At the r²SCAN level, Ca5PtAg2 (Pbam) shows a spectral width of the hyperbolic regime of 0.00 eV and an interband ε2 averaged over 800–2500 nm of 36.
According to r2SCAN+U+rVV10, RbV3Cl12 (P-3) has a Fermi-level DOS projected onto V 3d orbitals (per eV per V atom) of 2.36 and a Fermi-level DOS projected onto Cl 3p orbitals (per eV per Cl atom) of 0.30.
At the r²SCAN level, La4Ni2Sn5 (C2/m) shows a modulus of elasticity in shear of 36.4 GPa, a Young's modulus of 92.5 GPa, a Poisson ratio (ν) of 0.27, a D_calc of 7.29 g cm⁻³, a bulk modulus of 67.2 GPa and a universal anisotropy of 0.37.
According to r²SCAN, Ba2CaPd3O6 (Fmmm) has a Bader volume averaged over Ba sites of 24.2 Å3, a Bader volume averaged over Ca sites of 11.2 Å3, a Bader volume averaged over Pd sites of 16.1 Å3 and a Bader volume averaged over O sites of 13.5 Å3.
According to r²SCAN, FeRuSi2 (P4/mmm) has an unscreened free-electron (Drude) plasma energy of 4.38 eV, a lowest plasmon excitation energy of 23.96 eV, a fraction of incident sunlight absorbed by an opaque specimen of 50 %, a visible light transmittance of a 10 nm film of 28 % and an interband ε2 averaged over 800–2500 nm of 22.
According to r²SCAN, Rh2Pt5 (C2/m) has a ρλ along the worst axis of 6.99 ×10⁻¹⁶ Ω m² and a degree of transport spin polarisation of 8 %.
At the r²SCAN level, Ag3Zn2In2 (P-1) shows a Bader volume averaged over Ag sites of 19.7 Å3, a Bader volume averaged over Zn sites of 15.6 Å3 and a Bader volume averaged over In sites of 20.6 Å3.
According to r²SCAN, Np2N (P-3m1) has a heat of formation of -1.03 eV/atom.